First-principles data

We ran LAK on r2SCAN geometries on an O atom (bonded to 3 In and 1 Zn; 2.27 Å from the defect) at an O vacancy (charge +2; the missing O was bonded to 2 In, 1 Ga and 1 Zn; nearest metals Ga at 2.0 Å, Zn at 2.0 Å, In at 2.2 Å, In at 2.7 Å and In at 2.8 Å) in low-density non-crystalline InGaZnO$_{4}$ (mass density 5.53 g/cm³) (remark: such values missed their lab check; a learned potential made the glass) and found that its ¹⁷O quadrupole coupling constant (C_Q) is 2.05 MHz.